DFT results

Crystal & Symmetry & System & Functional & Result \\
\hline
ZrHfCN & P4/mmm & on the lattice of TiHfCN & GGA-PBEsol & electronic density of states near the Fermi level (within about 0.2 eV) 0.218 states/eV per atom; average Fermi velocity 8.850 10⁵ m/s; direction-averaged Drude plasma frequency 6.636 eV; ħω_p,ab 6.517 eV; free-carrier plasma energy in the c direction 6.867 eV; (ρλ)_avg over directions 10.46 10⁻¹⁶ Ω m² \\
InAl₂PAs₂ & P3m1, trigonal & -2.25% uniaxial strain along [1-100], other dimensions held & HSE06@PBE & calculated minimum direct band gap 1.688 eV \\